Simulation summary

[HSE06+D3] AgHgTeI [Pmma]: calculated bandgap energy = 1.90 eV
[DFT-r2SCAN] TlBa4InTa2O12 [P4/m], (001) surface: surface energy = 1.06 J m⁻²
[DFT-r2SCAN] chromium germanium carbide MAX phase: elastic modulus (E) = 192 GPa [experiment: Young's modulus = 208 GPa (211 MAX phase)]
[r2SCAN+U (on a learned potential's structures, which DFT didn't relax again where its forces were small, with any size correction from that potential's own relaxations)] Sr3V2Si3O12 [Ia-3d], ion: Cu, by: interstitial, directions: 1: E_m (Cu_i, lowest-barrier path) = 0.4 eV
[DFT-r2SCAN] PbY2O2 [I4/mmm], (001) slab: surface energy = 1.16 J m⁻²
[DFT-r2SCAN] TiSn3O8 [Pmm2]: modulus of elasticity in shear = 98 GPa, elastic modulus (E) = 251 GPa
[DFT-r2SCAN] Re2Si3 [I4/mmm], (001) slab: surface energy = 1.71 J m⁻²
[r2SCAN+D4] Ge3I4Br2 [P-3m1]: modulus of elasticity in shear = 8 GPa, elastic modulus (E) = 22 GPa
[DFT-HSE06] BiTeOF7 [Cc]: average volume per atom = 17.6 Å^3/atom
[DFT-r2SCAN] zeta-vanadium(V) oxide, Li interstitial (Li(i)): relaxation volume of one Li interstitial = -3.5 Å3, change in the cell's net magnetic moment due to a single lithium interstitial = 0.86 μB
[DFT-r2SCAN] Ti4VC2N3 [Immm]: average volume per atom = 9.5 Å^3/atom
[DFT-r2SCAN] La3CAs [Pnma], (203) slab: electron work function = 2.83 eV
[DFT (LDA)] RhIrGe2 [Pmn2_1]: average volume per atom = 14.9 Å^3/atom
[DFT-r2SCAN] LaTi3NbN5 [Cmc2_1]: average volume per atom = 12.5 Å^3/atom
[r2SCAN+rVV10] Sr2CaCd2As2Se2 [R-3m]: average volume per atom = 26.7 Å^3/atom
[DFT-PBEsol] Ti3Ir2AlO [Fd-3m]: density = 10.22 g/cc, formation energy with respect to competing phases = -28 meV/atom, Fermi-level density of states = 0.41 per eV per atom
[r2SCAN+rVV10] Ta3MoS8 [Cm]: interlayer sliding barrier = 1.75 meV/Å², barrier height for layer gliding (at the higher-barrier gap where there are two) = 1.75 meV/Å²
[DFT-HSE06] SrAg2SiS4 [I222]: position of the strongest Raman peak above 50 cm⁻¹ (HSE06) = 400 cm-1, HSE06 Raman efficiency of the most intense line above 50 cm⁻¹ = 515.4 10⁻⁹ per cm and steradian, total Raman dS/dΩ (HSE06, non-LO modes with ω > 50 cm⁻¹) = 993.2 10⁻⁹ per cm and steradian, HSE06 area fraction of the strongest peak in the Raman spectrum = 52 %, HSE06 maximum zone-center phonon frequency without the non-analytical term correction = 523 cm-1
[DFT-HSE06] Pb3LaMo4O15N [P1]: calculated bandgap energy = 3.29 eV
[DFT-PBEsol] NiCd2 [I4/mcm]: density = 9.21 g/cc, formation energy with respect to competing phases = 20 meV/atom, Fermi-level density of states = 0.35 per eV per atom
[DFT-r2SCAN] Nb2Fe2GeSi [Pmc21], (121) surface: surface energy = 2.14 J m⁻²
[r2SCAN+rVV10] FeW4(N3)23NF [P1] (remark: the magnetic order is undecided): largest atomic magnetic moment = 3.42 μB, magnetisation μ_0M = 0.05 T, energy advantage of parallel spin alignment over the best alternative arrangement = 0.0 meV per magnetic atom
[DFT-r2SCAN] Na4GeNb2TeO12 [C2/m]: magnetic moment per atom = 0.00 μB/atom
[DFT-HSE06] GaAlO3 [R32]: static relative permittivity = 12.2
[DFT-r2SCAN] Nb2S3 [Pnma], (100) slab: electron work function = 6.17 eV
[DFT-r2SCAN] ThTc [Cmcm]: bulk modulus K = 71 GPa
[r2SCAN+rVV10] HfCoP [Pnma], (101) slab, no spin: electron work function = 3.65 eV
[DFT-HSE06] tin dioxide [Pbcn]: calculated bandgap energy = 3.11 eV [experiment: SnO2 (rutile, P42/mnm): band gap = 3.7 eV]
[r2SCAN+U+rVV10] WMoO6 [P2_1/c]: average volume per atom = 12.3 Å^3/atom
[r2SCAN+rVV10] Zr2As [P4/nmm]: formation energy = -0.78 eV atom⁻¹
[RPBE] Rh2SnTe [P21/m], (001) surface: RPBE adsorption energy of S = -0.47 eV
[RPBE] Fe4AsP3 [Pm], (10-1) slab: RPBE adsorption energy of H = -0.34 eV